First-principles data

monoclinic Nb$_{3}$VAs$_{4}$Te$_{4}$ (C2, No. 5)
functional: PET-OMat-S (machine-learned potential)
incompressibility: 84 GPa